crystal; symmetry; system; functional; net magnetic moment [μB/atom]
ZrMnGaC; P-6m2; -; AM05; 0.31
Na2ZnFeF6; Amm2; (2+2) SL; HSE06 hybrid DFT; 0.40